Relaxed structures from a DFT study of interstitial O near the interface of SiO2 on Si0.75Ge0.25(110) strained to Si

They can include metastable forms and reference structures, such as a clean host or a free molecule. Learned potentials proposed many of the starting structures, and made any amorphous part.

A periodic cell (Ge24H6O74Si128, charge -1, net moment 1 μB), relaxed in r2SCAN:
232
Lattice="10.8886 0 0 0 11.5491 0 -0.1192 0.8476 31.2664" pbc="T T T"
Si 1.496 4.077 0.536
Si 1.502 0.321 0.603
Si 7.938 2.159 0.644
Si 1.471 7.896 0.628
Si 2.855 6.019 0.675
Si 7.97 6.079 0.657
Si 2.734 9.881 0.686
Si 2.902 2.202 0.777
Si 6.689 4.134 0.845
Si 6.721 8.043 0.834
Si 8.089 9.943 0.799
Si 6.637 0.215 0.855
Si 0.023 4.129 2.446
Si 0.014 0.315 2.487
Si 9.503 2.211 2.452
Si 9.509 6.038 2.465
Ge 0.031 7.964 2.553
Si 9.551 9.937 2.611
Si 4.026 6.059 2.704
Si 3.992 9.918 2.677
Si 5.354 0.257 2.78
Si 4.054 2.191 2.784
Ge 5.402 4.136 2.808
Ge 5.396 8.009 2.773
Si 1.248 0.295 4.521
Si 8.168 2.216 4.455
Si 1.296 4.18 4.471
Si 8.211 6.068 4.482
Si 6.796 0.311 4.606
Ge 2.623 2.222 4.637
Si 6.867 4.154 4.647
Si 2.675 6.07 4.593
Si 1.309 7.968 4.594
Si 6.833 7.97 4.641
Ge 2.652 9.927 4.618
Ge 8.195 9.926 4.585
Si 9.509 6.122 6.447
Si 5.472 0.293 6.546
Si 10.861 0.283 6.485
Ge 9.475 2.205 6.466
Ge -0.01 4.184 6.469
Si 5.486 4.182 6.544
Si 4.095 6.078 6.484
Si -0.015 8.015 6.531
Si 5.445 8.008 6.531
Si 4.094 9.936 6.538
Ge 4.094 2.244 6.575
Si 9.525 9.926 6.557
Ge 1.362 0.32 8.438
Si 1.352 4.152 8.444
Ge 2.731 6.096 8.447
Ge 8.141 6.11 8.403
Si 6.805 0.312 8.475
Si 8.138 2.238 8.456
Si 2.722 2.269 8.51
Si 6.79 4.152 8.482
Si 1.354 8.043 8.452
Si 6.765 8.055 8.47
Si 2.75 9.925 8.472
Si 8.163 9.947 8.47
Si -0.008 0.337 10.404
Ge 5.421 0.323 10.428
Si 9.506 2.247 10.378
Si 4.035 2.264 10.444
Si 0.01 4.141 10.368
Ge 5.434 4.19 10.448
Si 4.089 6.145 10.397
Ge 9.569 6.119 10.371
Si 5.441 8.049 10.402
Si 0.043 8.078 10.41
Si 4.047 9.925 10.436
Si 9.545 9.964 10.374
Si 1.372 0.341 12.322
Si 8.137 2.263 12.302
Si 1.341 4.169 12.303
Ge 2.702 6.133 12.326
Ge 8.154 6.122 12.345
Si 6.779 8.069 12.32
Ge 8.197 9.972 12.335
Si 6.798 0.349 12.381
Si 2.713 2.264 12.375
Si 6.798 4.166 12.407
Si 1.338 8.09 12.386
Si 2.732 9.979 12.394
Si -0.001 4.218 14.22
Si 4.099 2.255 14.286
Ge 9.491 2.307 14.252
Si 5.465 4.159 14.346
Si 9.545 6.143 14.27
Ge 4.141 6.16 14.288
Si 0.003 8.05 14.333
Si 5.478 8.114 14.252
Si 9.538 9.958 14.313
Ge 0.024 11.899 14.293
Si 5.461 11.911 14.318
Si 4.077 9.995 14.353
Si 1.487 4.167 16.017
Si 2.826 2.256 16.244
Si 2.772 6.071 16.212
Ge 8.103 6.13 16.166
Si 6.765 8.138 16.198
Si 8.13 10.022 16.181
Ge 8.24 2.323 16.338
Si 6.731 4.199 16.332
Ge 1.352 8.011 16.337
Si 2.682 10.007 16.293
Si 1.386 11.939 16.25
Si 6.8 11.938 16.267
O 3.608 5.729 17.541
Si 5.193 8.232 17.883
Si 0.336 4.293 17.994
Si 9.562 5.951 18.011
Si 9.453 9.995 18.095
Si 4.151 2.345 18.223
Si 9.871 2.37 18.17
Si 10.694 7.999 18.218
Si 0.042 11.817 18.189
Si 5.439 11.909 18.195
Si 3.951 10.146 18.252
Si 5.592 4.196 18.44
Si 4.616 6.249 18.943
O 1.284 4.526 19.336
O 8.646 5.427 19.289
H 3.188 2.231 19.363
O 8.56 10.127 19.468
O 6.338 11.59 19.547
O 9.061 2.716 19.563
O 6.668 3.681 19.593
O 0.898 11.584 19.583
O 3.151 10.268 19.709
Si 8.187 4.024 19.964
O 3.308 6.224 19.962
O 5.757 6.801 20.192
Si 7.335 10.628 20.381
Si 2.012 5.444 20.468
Si 0.278 7.943 20.507
Si 1.805 10.646 20.544
O 0.962 6.554 21.017
O 1.094 9.265 20.994
O 6.649 9.286 20.979
H 9.837 8.003 21.151
Si 5.965 7.849 21.365
O 8.411 4.195 21.523
O 7.926 11.6 21.54
O 2.418 4.472 21.701
O 1.982 11.452 21.935
O 4.561 8.261 22.089
O 4.932 3.974 22.55
O 6.841 7.104 22.537
O 3.093 2.09 22.637
Si 3.334 3.688 22.744
O 6.587 1.982 22.899
Si 7.635 0.757 22.955
Si 8.764 4.617 23.007
O 9.171 6.189 23.139
Si 2.08 0.951 23.16
Si 6.082 3.377 23.541
O 9.999 3.728 23.534
O 9.013 1.26 23.621
O 0.682 1.628 23.636
Si 8.029 7.248 23.61
Si 4.397 8.341 23.68
O 8.324 8.854 23.738
O 7.376 4.314 23.813
O 6.961 11.184 23.882
O 3.107 9.222 24.053
Si 10.176 2.242 24.15
O 2.95 4.065 24.286
O 4.132 6.846 24.272
H 0.303 9.594 24.326
O 5.724 8.981 24.374
Si 7.157 9.721 24.497
O 2.65 11.731 24.475
O 5.352 3.209 24.994
Si 2.346 10.241 25.047
O 0.755 9.935 25.099
O 7.765 6.818 25.164
Si 3.933 3.77 25.548
O 10.035 2.42 25.77
Si 3.621 6.649 25.794
O 2.014 6.859 25.89
O 7.559 9.94 26.05
O 10.284 7.098 26.115
O 9.063 4.826 26.347
O 4.068 5.187 26.334
Si 8.818 6.427 26.33
O 3.302 2.649 26.511
O 4.333 7.817 26.646
O 2.877 10.052 26.57
H 6.562 12.25 26.556
Si 9.448 3.371 26.943
Si 0.792 7.013 26.926
Si 6.727 10.894 27.076
Si 4.042 9.244 27.348
O 5.305 10.217 27.335
O 8.115 2.761 27.643
O 8.201 7.01 27.7
O 1.395 1.294 27.766
Si 2.666 2.272 27.932
O 0.818 5.764 27.937
O 1.002 8.298 27.872
O 10.495 3.521 28.175
O 7.48 10.934 28.507
O 9.884 12.041 28.544
O 2.182 3.63 28.68
O 9.678 9.442 28.712
Si 0.779 4.429 28.812
O 3.738 1.479 28.857
O 7.386 4.935 28.948
O 3.798 8.831 28.901
Si 0.561 12.123 28.943
Si 7.453 3.337 29.003
Si 7.443 6.534 29.028
Si 0.356 9.179 29.04
O 5.927 2.836 29.085
O 5.936 7.138 29.095
O 1.119 10.61 29.116
Si 8.951 10.835 29.108
Si 4.797 2.064 29.926
Si 4.769 7.961 29.869
O 8.314 2.895 30.317
O 8.332 6.967 30.324
O 0.694 1.341 30.367
O 0.532 4.795 30.372
O 0.481 8.511 30.506
O 3.821 6.93 30.686
O 8.911 10.927 30.718
O 5.513 0.908 30.798
H 3.561 10.753 30.815
O 3.997 3.065 30.914
O 5.518 8.998 30.856
H 5.606 5.03 30.987

A periodic cell (Ge24H6O74Si128), relaxed in r2SCAN:
232
Lattice="10.8886 0 0 0 11.5491 0 -0.1192 0.8476 31.2664" pbc="T T T"
Si 1.514 4.111 0.538
Si 1.498 0.332 0.605
Si 7.93 2.166 0.644
Si 7.966 6.083 0.631
Si 1.462 7.909 0.631
Si 2.865 6.048 0.673
Si 2.727 9.889 0.691
Si 2.899 2.214 0.769
Si 6.68 4.141 0.836
Si 6.718 8.046 0.828
Si 8.084 9.946 0.795
Si 6.635 0.218 0.859
Si 0.016 4.127 2.44
Si 0.004 0.309 2.49
Si 9.495 2.208 2.452
Si 9.494 6.031 2.457
Ge 0.016 7.956 2.552
Si 9.542 9.93 2.611
Si 4.028 6.062 2.702
Si 3.983 9.912 2.682
Si 5.339 0.254 2.778
Si 4.04 2.19 2.783
Ge 5.394 4.132 2.805
Ge 5.396 8.008 2.778
Si 1.232 0.277 4.528
Si 8.152 2.199 4.454
Si 1.279 4.166 4.47
Si 8.192 6.051 4.48
Si 6.778 0.295 4.607
Ge 2.605 2.206 4.636
Si 2.66 6.055 4.585
Si 1.29 7.949 4.594
Ge 2.635 9.907 4.621
Ge 8.179 9.911 4.587
Si 6.849 4.135 4.651
Si 6.819 7.955 4.657
Si 5.446 0.262 6.545
Si 10.839 0.252 6.492
Ge 9.454 2.175 6.465
Si 5.461 4.15 6.548
Ge 10.854 4.156 6.467
Si 4.074 6.048 6.479
Si 9.483 6.093 6.45
Si 10.847 7.985 6.529
Si 4.07 9.903 6.547
Ge 4.067 2.213 6.579
Si 5.424 7.978 6.554
Si 9.5 9.897 6.564
Si 1.319 4.112 8.445
Ge 2.701 6.054 8.434
Ge 8.109 6.067 8.408
Ge 1.331 0.274 8.454
Si 6.773 0.27 8.475
Si 2.687 2.228 8.513
Si 8.109 2.192 8.451
Si 6.761 4.107 8.49
Si 1.321 7.999 8.453
Si 6.736 8.012 8.51
Si 2.718 9.877 8.48
Si 8.132 9.905 8.48
Si 3.992 2.208 10.449
Si 9.469 2.188 10.375
Si -0.031 4.086 10.367
Si 4.059 6.088 10.382
Ge 9.529 6.066 10.38
Si 0.002 8.025 10.408
Si 4.01 9.863 10.449
Si 9.5 9.908 10.393
Ge 5.372 11.815 10.419
Si 10.843 11.826 10.422
Ge 5.4 4.128 10.46
Si 5.409 7.992 10.46
Si 8.087 2.179 12.289
Si 1.295 4.1 12.303
Ge 2.652 6.067 12.285
Si 1.333 11.812 12.345
Si 2.668 2.195 12.383
Si 6.76 4.098 12.427
Ge 8.108 6.058 12.358
Si 1.292 8.028 12.382
Si 6.729 8 12.416
Si 2.698 9.905 12.41
Ge 8.138 9.911 12.356
Si 6.736 11.829 12.371
Ge 9.454 2.178 14.22
Si 10.791 4.115 14.188
Ge 4.083 6.082 14.244
Si 4.057 2.183 14.292
Si 9.493 6.068 14.28
Si 10.815 7.996 14.309
Si 9.456 9.881 14.346
Ge 0.01 11.781 14.337
Si 5.419 11.836 14.321
Si 5.42 4.086 14.371
Si 5.425 8.036 14.384
Si 4.038 9.923 14.38
Si 1.344 4.042 15.994
Si 2.528 6.005 16
Si 2.776 2.192 16.24
Ge 8.08 6.052 16.201
Ge 8.223 2.212 16.299
Si 6.734 4.096 16.342
Ge 1.251 7.999 16.313
Si 8.072 9.918 16.253
Si 1.393 11.838 16.307
Si 6.759 11.845 16.263
Si 6.693 8.021 16.389
Si 2.728 9.903 16.372
O 3.343 5.679 17.366
Si 0.274 4.241 18.022
Si 9.529 5.919 18.052
Si 4.095 2.206 18.22
Si 9.801 2.321 18.158
Si 10.65 7.976 18.246
Si 9.412 9.987 18.162
Si 0.023 11.788 18.224
Si 5.44 11.819 18.212
Si 5.574 4.027 18.431
Si 5.371 7.998 18.428
Si 4.011 9.976 18.397
Si 4.303 5.956 18.627
O 8.587 5.415 19.318
H 3.161 2.143 19.386
O 1.25 4.456 19.355
O 8.856 2.667 19.458
O 6.423 11.772 19.54
O 8.542 10.18 19.555
O 0.879 11.561 19.616
O 6.551 3.81 19.745
O 6.28 7.811 19.818
O 3.142 10.257 19.788
Si 8.132 4.011 19.994
O 3.365 5.992 19.959
Si 1.985 5.346 20.5
Si 0.292 7.923 20.518
Si 7.45 10.941 20.468
Si 1.782 10.643 20.597
O 1.028 6.549 20.996
O 1.076 9.252 21.033
H 9.85 7.945 21.16
Si 6.203 8.281 21.358
O 6.71 9.816 21.369
O 8.547 4.109 21.523
O 8.119 11.987 21.501
O 2.358 4.414 21.756
O 4.705 8.266 21.994
O 1.943 11.468 21.973
O 7.064 7.287 22.32
O 3.154 2.073 22.649
O 4.921 4.026 22.567
Si 3.34 3.675 22.782
Si 7.73 0.914 22.997
O 6.622 2.081 22.977
Si 8.821 4.66 22.993
O 9.255 6.229 23.051
Si 2.099 0.977 23.188
Si 8.159 7.331 23.529
Si 6.097 3.486 23.566
O 10.042 3.82 23.611
Si 4.502 8.37 23.601
O 0.734 1.717 23.656
O 7.382 4.458 23.739
O 8.473 8.926 23.716
O 9.058 1.378 23.76
O 7.081 11.236 23.794
O 3.243 9.299 23.959
Si 10.255 2.34 24.23
O 4.184 6.893 24.21
O 5.862 8.991 24.247
H 0.405 9.538 24.16
O 2.949 4.055 24.314
Si 7.267 9.784 24.433
O 2.659 11.752 24.494
O 5.393 3.333 25.028
O 0.822 9.857 24.963
Si 2.398 10.226 24.986
O 7.842 6.873 25.067
Si 3.947 3.827 25.581
Si 3.658 6.726 25.743
O 10.16 2.508 25.844
O 2.057 6.982 25.835
O 7.594 9.998 25.999
O 10.313 7.113 26.107
O 9.047 4.862 26.332
O 4.055 5.266 26.32
Si 8.832 6.467 26.292
H 6.626 0.763 26.515
O 2.881 10.025 26.519
O 3.345 2.699 26.55
O 4.422 7.877 26.571
Si 0.837 7.055 26.893
Si 9.475 3.439 26.979
Si 6.758 10.949 27.028
O 5.312 10.302 27.246
Si 4.087 9.283 27.299
O 8.145 2.788 27.645
O 8.171 7.038 27.648
O 1.399 1.329 27.773
O 0.938 5.774 27.858
O 1.007 8.319 27.872
Si 2.679 2.294 27.954
O 10.486 3.626 28.231
O 7.486 10.951 28.471
O 9.887 12.062 28.539
O 2.196 3.641 28.718
O 9.682 9.463 28.704
Si 0.824 4.495 28.812
O 3.845 8.865 28.847
O 3.743 1.482 28.868
O 7.388 4.953 28.927
Si 0.563 12.144 28.942
Si 7.46 3.355 29
Si 7.442 6.552 28.997
Si 0.359 9.202 29.037
O 5.936 2.841 29.081
O 5.935 7.151 29.078
O 1.125 10.631 29.107
Si 8.95 10.855 29.095
Si 4.774 7.984 29.847
Si 4.81 2.068 29.929
O 8.313 2.915 30.32
O 8.329 6.982 30.297
O 0.686 1.351 30.373
O 0.576 4.908 30.357
O 0.48 8.532 30.503
O 3.801 6.972 30.658
O 8.889 10.942 30.704
O 5.524 0.907 30.794
O 5.518 9.011 30.85
H 3.558 10.753 30.823
O 4.011 3.064 30.924
H 5.592 5.032 30.982

A periodic cell (Ge24H6O74Si128, charge -2), relaxed in r2SCAN:
232
Lattice="10.8886 0 0 0 11.5491 0 -0.1192 0.8476 31.2664" pbc="T T T"
Si 1.497 4.084 0.535
Si 1.501 0.326 0.606
Si 7.94 2.165 0.647
Si 1.469 7.901 0.635
Si 2.857 6.027 0.675
Si 7.973 6.083 0.655
Si 2.734 9.886 0.69
Si 2.903 2.208 0.777
Si 6.689 4.139 0.847
Si 6.722 8.047 0.833
Si 8.09 9.947 0.803
Si 6.639 0.221 0.864
Si 0.027 4.136 2.449
Si 0.016 0.321 2.49
Si 9.505 2.218 2.454
Si 9.51 6.043 2.465
Ge 0.032 7.969 2.56
Si 9.554 9.942 2.612
Si 4.025 6.064 2.704
Si 3.992 9.924 2.68
Si 5.354 0.264 2.785
Si 4.051 2.197 2.786
Ge 5.402 4.141 2.81
Ge 5.397 8.013 2.772
Si 1.247 0.301 4.527
Si 8.17 2.223 4.46
Si 1.295 4.186 4.479
Si 8.212 6.073 4.484
Si 6.797 0.317 4.612
Ge 2.624 2.228 4.644
Si 6.867 4.16 4.65
Si 2.676 6.075 4.598
Si 1.309 7.973 4.602
Si 6.833 7.974 4.641
Ge 2.653 9.932 4.623
Ge 8.197 9.931 4.588
Si 10.861 0.288 6.49
Ge 9.473 2.211 6.475
Ge -0.01 4.19 6.479
Si 5.488 4.188 6.549
Si 4.093 6.083 6.492
Si 9.506 6.127 6.453
Si -0.016 8.02 6.539
Si 5.447 8.012 6.531
Si 4.096 9.94 6.543
Si 5.475 0.298 6.554
Ge 4.097 2.251 6.582
Si 9.523 9.931 6.563
Ge 1.365 0.326 8.442
Ge 8.141 6.114 8.413
Si 6.803 0.318 8.486
Si 8.136 2.244 8.468
Si 2.723 2.276 8.516
Si 1.352 4.158 8.457
Si 6.785 4.157 8.491
Ge 2.733 6.102 8.46
Si 1.354 8.047 8.461
Si 6.763 8.059 8.473
Si 2.751 9.929 8.477
Si 8.162 9.952 8.477
Si -0.002 0.344 10.409
Ge 5.418 0.331 10.441
Si 9.508 2.252 10.388
Si 0.014 4.145 10.386
Ge 9.573 6.122 10.381
Si 4.079 6.151 10.421
Si 0.045 8.084 10.421
Si 5.437 8.052 10.403
Si 4.044 9.93 10.445
Si 9.552 9.974 10.377
Si 4.026 2.269 10.456
Ge 5.426 4.195 10.456
Si 1.363 0.341 12.337
Si 8.145 2.28 12.316
Si 1.331 4.173 12.334
Si 6.795 8.085 12.303
Ge 8.202 9.99 12.335
Si 6.803 0.365 12.391
Si 2.706 2.269 12.392
Si 6.798 4.175 12.406
Ge 2.698 6.13 12.357
Ge 8.155 6.127 12.351
Si 1.332 8.09 12.402
Si 2.728 9.98 12.403
Si 5.515 8.132 14.226
Si 4.098 2.265 14.299
Ge 9.503 2.342 14.273
Si 0.054 4.239 14.299
Si 5.463 4.169 14.34
Si 9.547 6.129 14.276
Ge 4.164 6.188 14.301
Si -0.021 8.048 14.342
Si 9.512 9.948 14.334
Ge -0.009 11.905 14.3
Si 5.455 11.915 14.322
Si 4.08 9.993 14.354
Si 1.653 4.389 16.02
Si 1.391 0.456 16.223
Si 2.801 2.345 16.24
Ge 8.094 6.131 16.168
Si 6.705 8.1 16.23
Si 8.092 9.985 16.208
Si 6.73 4.19 16.327
Ge 1.348 8.051 16.324
Si 2.648 10.07 16.269
Si 6.793 11.924 16.274
Ge 8.238 2.315 16.353
Si 3.074 6.364 16.401
Si 4.747 7.954 17.52
O 3.534 5.442 17.684
Si 0.399 4.337 17.943
Si 9.579 5.956 17.996
Si 9.932 2.401 18.14
Si 9.46 10.011 18.09
Si 4.151 2.295 18.205
Si 10.695 8.016 18.202
Si 3.934 10.044 18.223
Si 0.058 11.833 18.157
Si 5.408 11.834 18.184
Si 5.617 4.128 18.445
Si 4.651 6.161 19.008
O 8.684 5.433 19.295
H 3.19 2.214 19.352
O 1.254 4.543 19.36
O 6.763 3.587 19.526
O 8.582 10.151 19.479
O 6.329 11.573 19.54
O 9.201 2.75 19.582
O 0.911 11.59 19.557
O 3.131 10.209 19.691
Si 8.249 4.011 19.94
O 3.38 6.134 20.082
O 5.804 6.831 20.15
Si 7.343 10.64 20.373
Si 2.01 5.426 20.491
Si 0.275 7.944 20.488
Si 1.797 10.636 20.516
O 0.996 6.582 21.019
O 1.048 9.286 21.003
O 6.667 9.297 20.984
H 9.83 7.973 21.132
Si 5.985 7.855 21.338
O 8.382 4.188 21.516
O 7.919 11.622 21.537
O 2.34 4.44 21.748
O 1.99 11.451 21.91
O 4.578 8.249 22.075
O 6.851 7.106 22.523
O 4.9 3.978 22.559
O 3.091 2.078 22.671
Si 3.302 3.681 22.76
O 6.564 1.984 22.907
Si 7.615 0.76 22.952
Si 8.75 4.61 22.992
Si 2.064 0.933 23.145
O 9.174 6.178 23.137
Si 6.064 3.385 23.537
O 9.979 3.717 23.529
O 8.983 1.255 23.648
O 0.659 1.608 23.619
Si 8.036 7.246 23.596
Si 4.412 8.324 23.662
O 8.334 8.853 23.732
O 7.36 4.321 23.806
O 6.94 11.174 23.867
O 3.124 9.21 24.04
Si 10.162 2.233 24.144
O 2.932 4.059 24.31
O 4.139 6.835 24.268
H 0.3 9.575 24.291
O 5.734 8.959 24.371
Si 7.158 9.715 24.481
O 2.612 11.707 24.468
O 5.348 3.217 25
Si 2.338 10.21 25.029
O 0.755 9.866 25.084
O 7.772 6.821 25.155
Si 3.93 3.769 25.557
O 10.043 2.42 25.769
Si 3.627 6.648 25.791
O 2.022 6.871 25.89
O 7.562 9.944 26.035
O 10.287 7.093 26.116
O 9.061 4.824 26.346
O 4.064 5.188 26.344
Si 8.818 6.426 26.322
O 3.312 2.644 26.528
H 6.572 12.257 26.543
O 4.346 7.813 26.643
O 2.867 10.031 26.557
Si 9.45 3.37 26.939
Si 0.796 7.012 26.923
Si 6.729 10.898 27.057
Si 4.046 9.244 27.333
O 5.299 10.229 27.305
O 8.118 2.76 27.643
O 8.201 7.008 27.694
O 1.396 1.291 27.771
Si 2.668 2.266 27.942
O 0.832 5.756 27.925
O 0.996 8.29 27.882
O 10.496 3.523 28.175
O 7.476 10.932 28.492
O 9.881 12.04 28.54
O 2.181 3.623 28.691
O 9.672 9.441 28.713
Si 0.781 4.429 28.812
O 3.736 1.473 28.87
O 7.381 4.935 28.941
O 3.809 8.841 28.89
Si 0.557 12.121 28.946
Si 7.453 3.337 29.001
Si 7.442 6.533 29.024
Si 0.349 9.178 29.045
O 5.927 2.832 29.081
O 5.937 7.14 29.091
O 1.114 10.608 29.115
Si 8.944 10.836 29.102
Si 4.8 2.064 29.932
Si 4.773 7.969 29.864
O 8.313 2.9 30.316
O 8.332 6.965 30.319
O 0.687 1.339 30.369
O 0.533 4.804 30.369
O 0.473 8.516 30.514
O 3.819 6.944 30.68
O 8.898 10.934 30.711
O 5.519 0.91 30.802
O 5.526 9.005 30.848
H 3.555 10.756 30.814
O 4.003 3.069 30.915
H 5.612 5.035 30.984

A periodic cell (Ge24H6O74Si128), relaxed in r2SCAN:
232
Lattice="10.8886 0 0 0 11.5491 0 -0.1192 0.8476 31.2664" pbc="T T T"
Si 1.506 4.104 0.538
Si 1.491 0.327 0.607
Si 7.934 2.167 0.628
Si 7.974 6.086 0.625
Si 1.467 7.906 0.645
Si 2.863 6.041 0.673
Si 2.73 9.888 0.684
Si 6.634 0.221 0.84
Si 2.893 2.209 0.766
Si 6.689 4.143 0.83
Si 6.717 8.042 0.836
Si 8.078 9.942 0.798
Si 9.504 2.206 2.441
Si 0.025 4.124 2.446
Si 0.011 0.307 2.496
Si 9.505 6.029 2.452
Ge 0.025 7.955 2.564
Si 9.55 9.928 2.608
Si 4.034 6.052 2.702
Si 3.995 9.908 2.671
Si 5.351 0.251 2.766
Si 4.05 2.185 2.775
Ge 5.407 4.126 2.8
Ge 5.401 7.999 2.782
Si 8.172 2.196 4.448
Si 1.249 0.273 4.529
Si 1.297 4.161 4.475
Si 8.212 6.044 4.477
Si 6.799 0.29 4.593
Ge 2.623 2.2 4.635
Si 6.867 4.13 4.644
Si 2.678 6.048 4.593
Si 1.31 7.945 4.601
Ge 2.653 9.903 4.611
Ge 8.197 9.905 4.587
Si 6.838 7.947 4.651
Si 9.51 6.086 6.447
Si -0.026 0.245 6.497
Si 5.476 0.256 6.532
Ge 9.48 2.171 6.46
Ge -0.006 4.15 6.478
Si 5.485 4.143 6.542
Si 4.099 6.043 6.487
Si -0.014 7.979 6.541
Si 5.451 7.971 6.545
Si 4.099 9.898 6.527
Ge 4.096 2.204 6.571
Si 9.524 9.889 6.565
Si 8.144 2.191 8.449
Si 1.369 4.103 8.449
Ge 8.141 6.057 8.403
Ge 1.364 0.265 8.455
Si 6.81 0.265 8.46
Si 2.725 2.214 8.509
Si 6.788 4.1 8.481
Ge 2.739 6.05 8.454
Si 1.357 7.993 8.465
Si 6.766 8.001 8.497
Si 2.758 9.871 8.459
Si 8.162 9.895 8.483
Si 4.023 2.197 10.45
Si 9.529 2.199 10.36
Si 0.035 4.081 10.375
Ge 5.428 4.119 10.448
Ge 9.587 6.043 10.359
Si 4.086 6.079 10.418
Si 0.042 8.012 10.426
Si 5.449 7.974 10.446
Si 4.061 9.858 10.415
Si 9.542 9.896 10.393
Si -0.012 11.818 10.426
Ge 5.426 11.818 10.41
Si 8.183 2.22 12.284
Si 1.324 4.095 12.347
Ge 8.191 6.009 12.339
Ge 2.686 6.056 12.346
Si 6.856 11.865 12.32
Si 2.687 2.183 12.381
Si 6.785 4.087 12.408
Si 6.829 7.942 12.353
Si 1.323 8.014 12.415
Si 2.729 9.894 12.351
Ge 8.189 9.891 12.358
Si 1.359 11.799 12.357
Si 4.277 9.905 14.13
Si 5.519 11.876 14.219
Si 4.053 2.149 14.294
Ge 9.514 2.21 14.258
Si 0.012 4.144 14.301
Si 5.415 4.062 14.339
Ge 4.099 6.071 14.33
Si 9.531 6.053 14.299
Si 5.536 7.965 14.291
Ge 0.006 11.767 14.343
Si -0.033 7.978 14.364
Si 9.474 9.857 14.372
O 3.625 9.893 15.626
Si 1.451 4.099 16.167
Ge 8.065 6.046 16.189
Si 6.724 11.804 16.24
Si 2.754 2.145 16.259
Ge 8.186 2.165 16.285
Si 6.731 4.076 16.279
Si 2.713 6.054 16.275
Si 8.068 9.9 16.266
Ge 1.203 7.93 16.44
Si 6.672 8.015 16.38
Si 1.232 11.897 16.394
Si 2.446 9.932 16.748
Si 0.16 4.18 18.088
Si 9.465 5.912 18.074
Si 4.081 2.175 18.209
Si 9.624 2.314 18.227
Si 5.409 4.103 18.241
Si 4.011 5.994 18.217
Si 9.37 9.954 18.205
Si 5.394 11.778 18.2
Si 10.58 7.934 18.312
Si 10.798 11.813 18.341
Si 5.253 7.956 18.386
Si 3.914 9.982 18.582
H 3.151 2.168 19.379
O 8.562 2.749 19.41
O 8.512 5.487 19.353
O 1.015 4.328 19.508
O 6.408 11.729 19.505
O 6.313 4.085 19.631
O 3.069 5.983 19.57
O 8.467 10.071 19.585
O 0.907 11.535 19.626
O 6.093 7.679 19.803
Si 7.894 4.12 19.961
O 3.229 10.335 20.051
Si 1.888 5.325 20.446
Si 7.373 10.864 20.465
Si 0.254 7.908 20.577
Si 1.763 10.651 20.686
O 0.989 6.529 21.045
O 1.077 9.232 21.026
H 9.836 7.963 21.259
Si 6.081 8.198 21.332
O 6.58 9.739 21.319
O 8.229 4.141 21.516
O 8.046 11.903 21.504
O 2.494 4.489 21.676
O 4.601 8.2 22.005
O 1.822 11.482 22.054
O 6.975 7.233 22.299
O 3.105 2.088 22.621
O 4.949 3.987 22.587
Si 3.356 3.683 22.751
Si 7.701 0.848 23.005
O 6.62 2.038 23.024
Si 8.704 4.622 22.962
O 9.173 6.18 23.021
Si 2.068 1.005 23.23
O 9.948 3.742 23.466
Si 8.09 7.298 23.49
Si 6.08 3.432 23.621
Si 4.428 8.345 23.61
O 9.058 1.276 23.744
O 0.73 1.763 23.719
O 8.404 8.892 23.659
O 7.017 11.189 23.799
O 7.355 4.405 23.854
O 3.185 9.289 23.985
Si 10.197 2.317 24.196
O 4.116 6.872 24.229
O 5.802 8.947 24.24
O 2.931 4.068 24.277
Si 7.213 9.73 24.415
O 2.679 11.785 24.521
H 0.345 9.218 24.85
O 0.769 10.079 24.852
Si 2.368 10.264 24.993
O 5.334 3.278 25.06
O 7.817 6.877 25.053
Si 3.887 3.81 25.569
O 10.083 2.544 25.8
Si 3.61 6.707 25.762
O 2.007 6.974 25.855
O 7.571 9.93 25.979
O 10.29 7.178 26.112
O 9.066 4.907 26.34
O 3.996 5.241 26.328
Si 8.808 6.502 26.282
H 6.665 0.722 26.497
O 3.247 2.693 26.526
O 2.844 10.004 26.524
O 4.378 7.85 26.596
Si 0.801 7.043 26.927
Si 9.44 3.46 26.963
Si 6.753 10.902 27.004
O 5.287 10.294 27.199
Si 4.063 9.275 27.296
O 8.101 2.819 27.618
O 8.142 7.066 27.637
O 1.363 1.314 27.787
O 0.864 5.756 27.874
O 1.005 8.305 27.901
Si 2.637 2.287 27.951
O 10.454 3.594 28.222
O 7.465 10.885 28.456
O 9.854 12.04 28.54
O 2.158 3.632 28.723
O 9.675 9.436 28.705
O 3.728 1.492 28.848
Si 0.777 4.469 28.824
O 7.38 4.973 28.923
O 3.843 8.889 28.856
Si 7.436 3.374 28.987
Si 7.43 6.572 28.992
Si 0.527 12.133 28.957
O 5.911 2.867 29.067
O 5.924 7.166 29.079
Si 0.348 9.191 29.062
O 1.101 10.625 29.128
Si 8.927 10.822 29.09
Si 4.795 2.076 29.912
Si 4.766 7.998 29.852
O 8.296 2.919 30.296
O 8.327 6.998 30.287
O 0.65 1.343 30.386
O 0.541 4.885 30.37
O 0.467 8.523 30.527
O 3.792 6.978 30.653
O 8.871 10.916 30.698
O 5.525 0.918 30.771
H 3.552 10.756 30.809
O 3.997 3.064 30.914
O 5.512 9.014 30.863
H 5.595 5.035 30.979
